When orthorhombic ZrRhPtAu (#47) is calculated with DFT (r2SCAN), the ε″ (interband, 3 eV) is 32 and the ε″ (interband, 5 eV) is 9.0.
We ran DFT (r2SCAN) on orthorhombic Ca$_{4}$NiGa$_{3}$ (#25) and found that its ε″ (interband, 3 eV) is 7.0 and its ε″ (interband, 5 eV) is 4.6.
We ran DFT (r2SCAN) on rhombohedral Sc$_{2}$RuZn$_{3}$ (#166) and found that its ε″ (interband, 3 eV) is 12 and its ε″ (interband, 5 eV) is 6.6.
When MgCu5Al2 (P4/mmm) is calculated with DFT (r2SCAN), the ε″ (interband, 3 eV) is 16 and the ε″ (interband, 5 eV) is 5.9.
We ran DFT (r2SCAN) on CaScZn17 (R3m) and found that its ε″ (interband, 0.5 eV) is 155, its ε″ (interband, 0.75 eV) is 79, its ε″ (interband, 1 eV) is 40, its ε″ (interband, 1.25 eV) is 29, its ε″ (interband, 1.5 eV) is 29 and its ε″ (interband, 2 eV) is 27.
When Pt2DyGe2 (I4/mmm) is calculated with DFT (r2SCAN), the ε″ (interband, 0.5 eV) is 43, the ε″ (interband, 0.75 eV) is 39, the ε″ (interband, 1 eV) is 28, the ε″ (interband, 1.25 eV) is 21, the ε″ (interband, 1.5 eV) is 15 and the ε″ (interband, 2 eV) is 9.2.
We ran DFT (r2SCAN) on monoclinic PdPt$_{3}$Ge$_{4}$ (#6) and found that its ε″ (interband, 3 eV) is 16 and its ε″ (interband, 5 eV) is 11.
We ran DFT (r2SCAN) on tetragonal Y$_{2}$RuGa (#123) and found that its ε″ (interband, 0.5 eV) is 16, its ε″ (interband, 0.75 eV) is 18, its ε″ (interband, 1 eV) is 15, its ε″ (interband, 1.25 eV) is 22, its ε″ (interband, 1.5 eV) is 28 and its ε″ (interband, 2 eV) is 18.